First-principles data

Li2H6PtO6 (P-3), -0.75% biaxial strain in the (0001) plane | rVV10 | energy relative to the unstrained cell 0.310 meV/atom | mean in-plane stress, positive in tension -0.893 GPa
TiO2-II (Pbcn), +2.4% uniaxial strain along [010] | mBEEF | energy relative to the unstrained cell 3.786 meV/atom | uniaxial stress, positive in tension 5.040 GPa
HfCuSn (P6_3mc, No. 186), under uniaxial strain of +2% in the [1-100] direction | MACE-MPA-0 (machine-learned potential) | energy relative to the unstrained cell 3.531 meV/atom | uniaxial stress, positive in tension 2.975 GPa
Ba3Ti2S6 (I4/mmm, No. 139), (001) biaxial strain, ε = +0.5% | MACE-MPA-0 (machine-learned potential) | energy relative to the unstrained cell 0.384 meV/atom | mean in-plane stress, positive in tension 0.471 GPa
CrMn2Ni (Fm-3m, No. 225), (001) biaxial strain, ε = +3.6% | PET-OMat-S (machine-learned potential) | energy relative to the unstrained cell 14.61 meV/atom | mean in-plane stress, positive in tension 6.075 GPa
chalcopyrite zinc tin diphosphide, under uniaxial strain of -0.8% in the [001] direction | PBEsol | energy relative to the unstrained cell 0.329 meV/atom | uniaxial stress, positive in tension -0.585 GPa
Mg2PbSiSb4 (I-4, No. 82), (001) biaxial strain, ε = -0.8% | PET-MAD-S 1.6+D3(BJ) (machine-learned potential) | energy relative to the unstrained cell 0.645 meV/atom | mean in-plane stress, positive in tension -0.401 GPa
Cs2AgAs (Cmcm, No. 63), (001) biaxial strain, ε = +4.5% | PBEsol | energy relative to the unstrained cell 12.87 meV/atom | mean in-plane stress, positive in tension 1.184 GPa
FePd2Cu (P4/mmm, No. 123), under uniaxial strain of -0.75% in the [001] direction | EAM (force field) | energy relative to the unstrained cell 0.118 meV/atom | uniaxial stress, positive in tension -0.366 GPa
Hf2N2S (Immm), -2.4% uniaxial strain along [010] | PET-OMat-S (machine-learned potential) | energy relative to the unstrained cell 6.178 meV/atom | uniaxial stress, positive in tension -4.994 GPa
AgSnSb (F-43m, No. 216), under uniaxial strain of +1.5% in the [001] direction | PBEsol | energy relative to the unstrained cell 0.553 meV/atom | uniaxial stress, positive in tension 0.638 GPa
β′-molybdic anhydride (P2_1/c, No. 14), (001) biaxial strain, ε = +1% | r2SCAN | energy relative to the unstrained cell 1.352 meV/atom | mean in-plane stress, positive in tension 1.157 GPa
hexagonal germanium(IV) oxide, strained +4.5% in shear between [1-100] and [11-20] | MACE-MPA-0+D3(BJ) (machine-learned potential) | energy relative to the unstrained cell 1.863 meV/atom | shear stress 0.966 GPa
Cs2PbBrI3 (Immm), +1.6% biaxial strain in the (001) plane | PBEsol | energy relative to the unstrained cell 2.582 meV/atom | mean in-plane stress, positive in tension 0.502 GPa
In2Ga4NP4As (P1, No. 1), (100) biaxial strain, ε = +0.5% | PBEsol | energy relative to the unstrained cell 0.466 meV/atom | mean in-plane stress, positive in tension 0.731 GPa
B3As2Sb (I-4m2, No. 119), strained +6.75% in shear between [001] and [110] | PET-OMAD-S (machine-learned potential) | energy relative to the unstrained cell 23.32 meV/atom | shear stress 7.467 GPa
beta-cristobalite silicon(IV) oxide (I-42d, No. 122), under uniaxial strain of +1% in the [100] direction | non-SCC DFTB (tight binding) | energy relative to the unstrained cell 0.264 meV/atom | uniaxial stress, positive in tension 0.603 GPa
InGaAl2N4 (I-42m, No. 121), (001) biaxial strain, ε = +2.4% | mBEEF | energy relative to the unstrained cell 11.18 meV/atom | mean in-plane stress, positive in tension 5.745 GPa
γ-germanium(II) telluride, (001) biaxial strain, ε = +2% | rVV10 | energy relative to the unstrained cell 4.778 meV/atom | mean in-plane stress, positive in tension 1.218 GPa
Cs2BaCd2Se4 (C2/m), +3.6% uniaxial strain along [100] | r2SCAN | energy relative to the unstrained cell 5.402 meV/atom | uniaxial stress, positive in tension 1.296 GPa
gamma′-Ni3Al (Pm-3m), +0.8% biaxial strain in the (001) plane | EAM (force field) | energy relative to the unstrained cell 0.683 meV/atom | mean in-plane stress, positive in tension 1.132 GPa
GeSb2S4 (R-3m), -1% biaxial strain in the (0001) plane | rVV10 | energy relative to the unstrained cell 1.607 meV/atom | mean in-plane stress, positive in tension -1.091 GPa
AlB4N5 (R3m, No. 160), +1% biaxial strain in (0001), no Poisson relaxation | PBEsol | energy relative to the unstrained cell 3.228 meV/atom | mean in-plane stress, positive in tension 7.955 GPa
Zr4CN (Cmmm), +2% biaxial strain in the (010) plane | PET-OMAD-S (machine-learned potential) | energy relative to the unstrained cell 13.72 meV/atom | mean in-plane stress, positive in tension 6.758 GPa
ordered Sn0.375Si0.125Ge0.5 (Amm2, No. 38), (100) biaxial strain, ε = +0.5% | HSE06 | energy relative to the unstrained cell 0.563 meV/atom | mean in-plane stress, positive in tension 0.642 GPa
magnesium monosulfide (P4_2/mnm, No. 136), (110) biaxial strain, ε = -1% | PET-MAD-S 1.6+D3(BJ) (machine-learned potential) | energy relative to the unstrained cell 1.522 meV/atom | mean in-plane stress, positive in tension -1.012 GPa
ferroelectric lithium metatantalate (R3c, No. 161), (0001) biaxial strain, ε = +4.5% | r2SCAN | energy relative to the unstrained cell 28.86 meV/atom | mean in-plane stress, positive in tension 9.303 GPa
Al2SiTe (I-42d, No. 122), strained +0.75% in shear between [001] and [100] | TM | energy relative to the unstrained cell 0.171 meV/atom | shear stress 0.283 GPa
hawleyite (cadmium monosulfide), strained +1.5% in shear between [110] and [001] | Stillinger-Weber (force field) | energy relative to the unstrained cell 0.813 meV/atom | shear stress 0.697 GPa
barium zirconium oxide (I4/mcm, No. 140), (001) biaxial strain, ε = +1.5% | rigid-ion Morse (force field) (remark: doubtful) | energy relative to the unstrained cell 8.224 meV/atom | mean in-plane stress, positive in tension 5.715 GPa
HfO2 (P42/nmc), -1.2% biaxial strain in the (100) plane | rev-vdW-DF2 | energy relative to the unstrained cell 3.556 meV/atom | mean in-plane stress, positive in tension -3.900 GPa
MgZn3S4 (P-43m), -4.5% biaxial strain in the (001) plane | OFR2 | energy relative to the unstrained cell 22.70 meV/atom | mean in-plane stress, positive in tension -4.155 GPa